DFT results

## 3R-copper indium oxide, Ru-for-Cu substitution (Ru_Cu), 1/7 substitution
DFT-PBEsol results
energy of substitution: 2.87 eV

## Ti6AlAs2 [#189], Cd-for-Al substitution (Cd_Al), 16.7% Cd-doped
DFT-PBEsol results
DOS near EF (about ±0.4 eV): 0.668 states/eV per atom

## GaAl7Sb2As6 [Pmm2]
SevenNet-l3i5 (machine-learned potential) results
atomic volume: 25.6 Å³/atom

## stannite Cu2CdSnS4 [I-42m], Fe substituting for Cu, 1 in 8
r2SCAN+rVV10 results
energy of substitution: 0.53 eV

## Hf3TaAl2C2 [#156], neutral Hf vacancy (V_Hf) (site 1 of 3), relative to the pure elements, supercell of 32 atoms
DFT-HSE06 results
remark: doubtful: it includes the strain energy of another functional's geometry
energy of formation: 4.89 eV

## Ni6InGaN [#216]
DFT (LDA) results
DOS near EF (about ±0.4 eV): 0.644 states/eV per atom

## SrCaGe [P-62m]
PET-MAD-S 1.6 (machine-learned potential) results
remark: without LO-TO splitting
highest phonon wavenumber at q = 0 (without LO–TO splitting): 211 cm^-1

## MgZr9In2 [#123], Al-for-Mg substitution (Al_Mg), 1/4 substitution
DFT-HSE06 results
energy of substitution: -1.60 eV

## CsAgF3 [I4/mcm]
LDA (VWN) results
DOS near EF (about ±0.4 eV): 0.253 states/eV per atom

## Ca3NSb [#194], Te-for-Sb substitution (Te_Sb), 1/6 substitution
DFT-PBEsol results
energy of substitution: 0.06 eV

## Ag3NO3Se [#161], P-for-Se substitution (P_Se), 1/4 substitution
MACE-MPA-0 (machine-learned potential) results
energy of substitution: -5.16 eV

## SrScAgSSe2(110) surface [#63], 7.7 Å thick
HISS results
calculated minimum direct band gap: 3.079 eV

## IrBiSb [P21/c], (100) surface, 6.1 Å film
rev-vdW-DF2 results
work function φ: 4.40 eV

## AuGa, film, in (10-10) orientation,, approximately 10 Å thick, with Pb on the outermost Ga sites
BEEF-vdW results
work function φ: 3.95 eV

## SrCa5Zn4 [P4/mmm], (110) surface, 7.8 Å film
DFT-HSE06 results
DOS near EF (about ±0.2 eV): 0.716 states/eV per atom

## WRh6Sn [#123], neutral Rh vacancy (V_Rh) (next to 8 Rh and 4 Sn), cell size N_atoms = 32
rev-vdW-DF2 results
DOS near EF (about ±0.4 eV): 0.705 states/eV per atom

## Mn6Fe2Co [Immm]
PET-OMat-S (machine-learned potential) results
bulk modulus B: 184 GPa

## elpasolite Rb2NaCuF6, Au-for-Cu substitution (Au_Cu), 1/4 substitution
DFT-HSE06 results
remark: doubtful: it includes the strain energy of another functional's geometry
energy of substitution: 2.92 eV

## Ba3V4O13 [#15], H-for-O substitution (H_O) (site 1 of 7), 1/26 substitution
DFT-PBEsol results
energy of substitution: 5.07 eV

## Co4PtNi [#191], neutral Co-on-Pt antisite defect (Co_Pt), cell size N_atoms = 36
DFT-r2SCAN results
mean radial displacement of the defect's first coordination shell (positive outward): -0.037 Å
maximum host-atom displacement: 0.047 Å

## CsCl-type nickel monoaluminide, Cd-for-Ni substitution (Cd_Ni), 1/16 substitution
optB86b-vdW results
DOS near EF (about ±0.4 eV): 0.399 states/eV per atom

## YZrZn2 [#225]
DFT-PBEsol results
formation energy per atom: -0.26 eV atom⁻¹

## Rb2ReBr6(111) surface [#225], 12.1 Å thick
DFT-r2SCAN results
remark: not the ground state
total magnetic moment per atom: 0.33 μB/atom

## PtPd5Ag4 [P4/mmm], (110) surface, 7.9 Å film
HSE12s results
DOS near EF (about ±0.2 eV): 0.424 states/eV per atom

## Hf3Co2Zn3 [#157], neutral interstitial N atom (N_i), cell size N_atoms = 24
DFT (LDA) results
DOS near EF (about ±0.4 eV): 0.644 states/eV per atom

## cotunnite-type calcium fluoride, Na-for-Ca substitution (Na_Ca), 1/8 substitution
DFT-PBEsol results
energy of substitution: 6.83 eV

## KAgReBr3Cl3 [#1]
DFT-HSE06 results
atomic volume: 32.3 Å³/atom

## Sr2OsO6 [#147], neutral O vacancy (V_O), cell size N_atoms = 27
DFT-r2SCAN results
mean radial displacement of the defect's first coordination shell (positive outward): 0.199 Å
maximum host-atom displacement: 0.888 Å

## Nb2Sn(001) surface [#139], 13.6 Å thick
DFT-PBEsol results
calculated band-gap energy: 0.00 eV

## Sc2ZrGaN [#123], neutral Zr vacancy (V_Zr), relative to the pure elements, supercell of 30 atoms
DFT-PBEsol results
energy of formation: 2.02 eV

## ZnGa2O4 (zinc gallate) [#141], Mo-for-Zn substitution (Mo_Zn), 1/4 substitution
BLYP results
remark: doubtful: the moment doesn't fit the electron count, so bands are partly filled on this k-mesh
net μ_spin per cell: 3.708 μ_B
largest local spin magnetic moment μ_spin: 2.844 μ_B

## ZnAl3 [#12]
vdW-DF3-opt1 results
DOS near EF (about ±0.2 eV): 0.367 states/eV per atom
average electron speed at the Fermi level: 11.06 10⁵ m/s